Computed values

- Mg4Se3Te (space group Cm), -0.5% uniaxial strain along [010]: GGA-PBEsol lowest Γ-point phonon frequency excluding acoustic modes (imaginary reported as negative) 43.80 cm⁻¹, orientationally averaged electronic relative permittivity εr,∞ 5.006, directionally averaged long-wavelength refractive index 2.237
- Mg3Rh3In (space group R-3m): LDA formation energy from the elements -0.47 eV/atom
- LaSe2 (space group Immm), +2.25% biaxial strain in the (010) plane: r2SCAN+D3(BJ)-ATM lowest Γ-point phonon frequency excluding acoustic modes (imaginary reported as negative) -41.08 cm⁻¹, orientationally averaged electronic relative permittivity εr,∞ 6.497, directionally averaged long-wavelength refractive index 2.549
- Sn3GeO8 (space group P-4m2): DD-PBE0 computed band gap 3.67 eV
- RbO2Cl (space group Cmcm), +5.4% shear strain between [001] and [100]: r²SCAN computed Eg^dir 3.436 eV
- ZnPbF6 (space group R-3): GGA-PBEsol formation energy from the elements -2.05 eV/atom
- SrMg2PAs (space group P3m1): GGA-PBEsol total (electronic + ionic) dielectric constant 14.6
- RuSn2 (space group I4/mcm), +2% biaxial strain in the (110) plane, other dimensions held: PET-OMAD-S (machine-learned potential) lowest Γ-point phonon frequency excluding acoustic modes (imaginary reported as negative) 76.32 cm⁻¹